Ga$_2$O$_3$ (amorphous), Ga atom (bonded to 5 O; 3.76 Å from the defect) at an O vacancy holding one H (charge -1; as H on metal; the missing O was bonded to 3 Ga; nearest metals Ga at 1.7 Å, Ga at 1.9 Å, Ga at 2.3 Å, Ga at 3.4 Å and Ga at 3.6 Å) by LAK on r²SCAN geometries (remark: such values missed their lab check; a learned potential made the glass; metals trap two of the electrons, and in HSE06 such forms are almost never as stable as charge +1) => NQCC C_Q for Ga-71 20.1 MHz
melt-quenched amorphous InGaZnO$_4$ (quench rate 3 K/ps), Ga atom (bonded to 5 O; 3.53 Å from the defect) at an O vacancy holding one H (charge -1; as H on metal; the missing O was bonded to 3 In; nearest metals In at 1.6 Å, In at 2.1 Å, In at 2.2 Å, Ga at 2.9 Å and Ga at 3.5 Å) by LAK on r²SCAN geometries (remark: such values missed their lab check; a learned potential made the glass; metals trap two of the electrons, and in HSE06 such forms are almost never as stable as charge +1) => NQCC C_Q for Ga-71 -11.9 MHz
amorphous Ga-Zn mixed oxide with a molar Ga-to-Zn ratio of 5:1, Ga atom (bonded to 4 O; 3.07 Å from the defect) at an O vacancy holding two H (charge +2; as one H on metal and a hydroxyl; the missing O was bonded to 3 Ga; nearest metals Ga at 1.8 Å, Ga at 1.9 Å, Ga at 2.2 Å, Ga at 3.4 Å and Ga at 3.7 Å) by r2SCAN (remark: such values missed their lab check; a learned potential made the glass) => NQCC C_Q for Ga-71 -23.4 MHz, asymmetry parameter of the nuclear quadrupole interaction 0.79
amorphous In-Ga-Zn oxide (In:Ga:Zn = 3:1:1), Ga atom (bonded to 4 O; 2.91 Å from the defect) at an O vacancy holding two H (charge 0; as two H on metals; the missing O was bonded to 2 In and 2 Zn; nearest metals Zn at 1.9 Å, In at 2.2 Å, Zn at 2.5 Å, In at 2.5 Å and Zn at 3.0 Å) by r2SCAN (remark: such values missed their lab check; a learned potential made the glass) => NQCC C_Q for Ga-71 -20.6 MHz, asymmetry parameter of the nuclear quadrupole interaction 0.44